First-principles data

We ran r2SCAN+rVV10 on the (11-20) LiCrSe2 surface (space group No. 166) (d_slab = 11.0 Å) and found that its IP is 5.08 eV.
We ran N12-SX on the (010) Cd2HgSeTe2 surface (space group No. 8) (d_slab = 4.5 Å) and found that its IP is 5.61 eV.
When the (100) GaAl4N2P3 surface (space group No. 119) (d_slab = 7.2 Å) is calculated with r2SCAN+D3(BJ), the IP is 4.79 eV.
When the (100) surface of CsKS (space group P4/nmm) (12.6 Å film) is calculated with HSE, the IP is 3.47 eV.
When the (010) ordered HgSe0.6Te0.4 surface (space group No. 44) (d_slab = 11.1 Å) is calculated with r2SCAN+D4, the IP is 5.22 eV.
When a (10-10) thin film of CsVMo2O8 (~15 Å thick) is calculated with HISS, the IP is 5.61 eV.
When the (110) Rb2PdF3Br surface (space group No. 38) (d_slab = 3.6 Å) is calculated with r²SCAN (remark: doubtful: the cells may differ in a second way, such as a distortion that only some of them made, so their differences needn't come from the stated change), the IP is 5.31 eV.
We ran HSE on the (010) TcP3 surface (space group No. 62) (d_slab = 4.6 Å) and found that its IP is 4.55 eV.
When an ultrathin sheet of GeSeTe (space group No. 11) (layer count 1) is calculated with r²SCAN, the IP is 4.58 eV.
When the (010) Zr2N2O surface (space group No. 12) (d_slab = 6.4 Å) is calculated with HSE, the IP is 4.93 eV.
We ran LDA on the (001) SrP2 surface (space group No. 14) (d_slab = 5.9 Å) and found that its IP is 3.90 eV.
We ran HSE on the (010) K2Ag2GeSe4 surface (space group No. 70) (d_slab = 6.8 Å) and found that its IP is 5.50 eV.
We ran r²SCAN on the (11-20) ZnGaAsS surface (space group No. 160) (d_slab = 5.9 Å) and found that its IP is 5.74 eV.
When a sheet of Hf2Zr2SnS10 (space group C2/m) (2 layers) is calculated with r2SCAN+D3(BJ), the IP is 6.82 eV.
We ran PBEsol+D3 on the (11-20) wurtzite cadmium oxide surface (space group No. 186) (d_slab = 7.2 Å) and found that its IP is 6.01 eV.
We ran LDA on an ultrathin sheet of C3N2H4I (space group No. 12) (thickness of 2 layers) and found that its IP is 5.78 eV.
We ran HSE06+D3 on an ultrathin sheet of aluminum oxychloride (AlOCl) (space group No. 29) (layer count 1) and found that its IP is 9.13 eV.
When the (110) Pb3Sn3SeTe5 surface (space group No. 10) (d_slab = 11.6 Å) is calculated with GGA-PBEsol, the IP is 4.36 eV.
When a neutral Te-on-S antisite (site 1 of 2) in a sheet of In4S2Se3Te (20-atom cell) is calculated with HSE (remark: doubtful), the IP is 6.09 eV.
When the (001) GeSi5 surface (space group No. 13) (4.1 Å film with H-terminated surfaces) is calculated with LDA, the IP is 5.82 eV.
We ran optPBE-vdW on the (010) K5AuCl4 surface (space group No. 12) (d_slab = 8.9 Å) and found that its IP is 5.08 eV.
We ran r²SCAN on the (100) Ba2Fe2OSe2F2 surface (space group No. 139) (d_slab = 4.1 Å) and found that its IP is 4.21 eV.
We ran r²SCAN on the (010) ordered CdS0.4Se0.4Te0.2 surface (space group No. 8) (d_slab = 4.3 Å) and found that its IP is 6.01 eV.
When the (001) surface of InGa2AlS6 (space group C2/c) (9.3 Å film) is calculated with LDA, the IP is 6.43 eV.
We ran r2SCAN+rVV10 on the (11-20) MgTi3O6 surface (space group No. 148) (d_slab = 7.7 Å) and found that its IP is 4.12 eV.
We ran GGA-PBEsol on the (11-20) CsAcS2 surface (space group No. 160) (d_slab = 4.4 Å) and found that its IP is 4.40 eV.
We ran r2SCAN+D4+SOC on an ultrathin sheet of ordered In0.75Ga0.25Te0.125Se0.875 (space group No. 8) (thickness of 2 layers) (remark: doubtful) and found that its IP is 5.61 eV.
When an ultrathin sheet of ordered In0.5Ga0.5Se0.75Te0.25 (space group No. 6) (layer count 1) is calculated with PBEsol+D3(BJ) (remark: doubtful), the IP is 5.92 eV.
We ran HSE on the (010) ordered Mg0.5Cd0.25Zn0.25Se surface (space group No. 8) (d_slab = 10.4 Å) and found that its IP is 6.58 eV.
When the (001) ScSe2 surface (space group No. 12) (d_slab = 20.9 Å) is calculated with LDA, the IP is 5.21 eV.
When the (100) surface of CdSeO4 (space group Pmn21) (13.1 Å film) is calculated with r²SCAN, the IP is 8.25 eV.
We ran r2SCAN+rVV10 on an ultrathin sheet of Ca2MnI6 (space group No. 148) (thickness of 2 layers) and found that its IP is 6.45 eV.